First-principles data

V3WRu2, (010) thin film, ~13 Å slab cut parallel to the {110} planes of the cubic parent structure / HSEsol / vacuum work function: 5.02 eV
(100) tetragonal Mg5La2Sc surface (I4/mmm), 7.5 Å thin film / DFT (r2SCAN) (remark: doubtful: the cell's symmetry or starting geometry may have kept it from a lower structure) / vacuum work function: 3.31 eV
W6Ag (R-3), (10-10) surface, 6.9 Å film / DFT (PBEsol) / vacuum work function: 4.69 eV
(11-20) hexagonal HfCu2 surface (P6/mmm), 6.3 Å thin film / DFT (PBEsol) / vacuum work function: 4.36 eV
(110) tetragonal HfPdNi surface (I4mm), 9.3 Å thin film / mBEEF / vacuum work function: 4.23 eV
YRu2GeSi, (100) film, about 8 Å thick / hybrid DFT (HSE06) (remark: doubtful: this k-mesh is coarse for a metal) / vacuum work function: 4.41 eV
Hf2VTe6 (C2/m), sheet, 1 layer / HSE06+D3(BJ) / vacuum work function: 5.41 eV
CaRuCuSi2, (100) thin film, approx. thickness 8 Å, Sr instead of the outermost Ca / DFT (PBEsol) / vacuum work function: 3.65 eV
NbW2Mo4 (I4mm), (100) surface, 6.3 Å film / DFT (r2SCAN) (remark: doubtful: the cells may differ in a second way, such as a distortion that only some of them made, so their differences needn't come from the stated change) / vacuum work function: 3.92 eV
Zr3Ti2Zn, (110) film, about 9 Å thick, with Mn for the outermost Ti / hybrid DFT (HSE06) / vacuum work function: 3.55 eV
(110) tetragonal Ti3Ru2Pt surface (P4/mmm), 4.4 Å thin film / hybrid DFT (HSE06) / vacuum work function: 4.21 eV
HfRuPdGa (I-4m2), (100) surface, 8.4 Å film / DFT (PBEsol) / vacuum work function: 4.24 eV
(001) triclinic Pt4Cu5Ge surface (P-1), 11.5 Å thin film / N12 / vacuum work function: 4.62 eV
MgY2Sc, (110) thin film, approx. thickness 7 Å, Ag instead of the outermost Mg / DFT (r2SCAN) / vacuum work function: 2.89 eV
(100) tetragonal AlB2N2P surface (I-4m2), 4.5 Å thin film / DFT (LDA) / vacuum work function: 5.28 eV
VRh2, (100) film, about 10 Å thick, with Ni for the outermost Rh / DFT (PBEsol) / vacuum work function: 4.63 eV